{"formula": "reaction TiCpCl3(g) + 17/3 SiH2Cl2(g) → TiSi2(s) + 5/3 CH3CCH(g) + 11/3 SiCl2(g) + 4/3 H2(g) + 7 HCl(g)", "xc": "CCSD(T) with measured sublimation enthalpies and rev-vdW-DF2's formation energy of the solid", "reaction enthalpy at 298 K [eV]": 12.97}
{"formula": "reaction Ru(acac)2(CO)2(g) → Ru(s) + 3 C2H4(g) + 6 CO(g) + H2(g)", "case": "acac: acetylacetonate", "xc": "ωB97M-V with measured sublimation enthalpies", "remark": "this method missed its lab check", "reaction enthalpy at 298 K [eV]": 5.99}
{"formula": "the reaction Mo(PhMe)2(g) + 6 H2(g) → Mo(s) + 7 C2H4(g)", "xc": "ωB97M-V with measured sublimation enthalpies", "remark": "this method missed its lab check", "reaction enthalpy at 298 K [eV]": 0.66}
{"formula": "reaction WCl₅(g) + 5/4 N₂H₄(g) → W(s) + 5/4 N₂(g) + 5 HCl(g)", "xc": "ωB97M(2) with measured sublimation enthalpies", "remark": "the same calculation in ωB97M-V missed its lab check", "reaction enthalpy at 298 K [eV]": -0.93}
{"formula": "reaction 2 Ni(EtCp)2(g) + SiH2I2(g) → Ni2Si(s) + 4 cyclo[C(CHCH3)CHCHCHCH](g) + 3 H2(g) + I2(g)", "xc": "ωB97M-V with measured sublimation enthalpies and rev-vdW-DF2's formation energy of the solid", "remark": "this method missed its lab check", "reaction enthalpy at 298 K [eV]": 2.80}
{"formula": "the reaction 1/3 [CuCl]3(g) + 1/4 Si2H6(g) → Cu(s) + 1/2 SiCl2(g) + 3/4 H2(g)", "xc": "ωB97M-V with measured sublimation enthalpies", "remark": "this method missed its lab check", "reaction enthalpy at 298 K [eV]": -0.17}
{"formula": "reaction Ni(CH2CHCH2)Cp(g) + 21 O3(g) → Ni(s) + 8 CO2(g) + 21 O2(g) + 5 H2O(g)", "xc": "ωB97M-V with measured sublimation enthalpies", "remark": "this method missed its lab check", "reaction enthalpy at 298 K [eV]": -87.02}
{"formula": "the reaction Ni(iPr-dad)2(g) + 1/2 Si2Cl6(g) + 3/2 H2(g) → NiSi(s) + 2 CH3C(CH2)NH2(g) + 2 CH2CNH(g) + 3 C2H4(g) + 3 HCl(g)", "case": "iPr-dad: 1,4-diisopropyl-1,4-diazabutadiene", "xc": "ωB97M(2) with measured sublimation enthalpies and rev-vdW-DF2's formation energy of the solid", "remark": "the same calculation in ωB97M-V missed its lab check", "reaction enthalpy at 298 K [eV]": 7.09}
{"formula": "reaction Ir(hfac)(CO)2(g) + 3 O3(g) + 9/2 H2(g) → Ir(s) + CF3CHO(g) + CO2(g) + 3 CO(g) + 3 O2(g) + CH4(g) + H2O(g) + 3 HF(g)", "case": "hfac: hexafluoroacetylacetonate", "xc": "ωB97M-V with measured sublimation enthalpies", "remark": "this method missed its lab check", "reaction enthalpy at 298 K [eV]": -13.35}
{"formula": "the reaction Rh(EtCp)(CO)2(g) → Rh(s) + cyclo[C(CHCH3)CHCHCHCH](g) + 2 CO(g) + 1/2 H2(g)", "xc": "CCSD(T) with measured sublimation enthalpies", "reaction enthalpy at 298 K [eV]": 1.85}
{"formula": "reaction 1/2 Co2(CO)8(g) + 2 O2(g) → Co(s) + 4 CO2(g)", "xc": "ωB97M-V with measured sublimation enthalpies", "remark": "this method missed its lab check", "reaction enthalpy at 298 K [eV]": -11.22}
{"formula": "the reaction 5 TiCl4(g) + 16 Si2Cl6(g) → Ti5Si3(s) + 29 SiCl4(g)", "xc": "CCSD(T) with measured sublimation enthalpies and rev-vdW-DF2's formation energy of the solid", "reaction enthalpy at 298 K [eV]": -3.37}
{"formula": "overall reaction MoI₄(g) + 6 Si₂Cl₆(g) = MoSi₂(s) + 6 SiCl₄(g) + 4 SiCl₃I(g)", "xc": "ωB97M(2) with measured sublimation enthalpies and rev-vdW-DF2's formation energy of the solid", "remark": "the same calculation in ωB97M-V missed its lab check", "reaction enthalpy at 298 K [eV]": -4.66}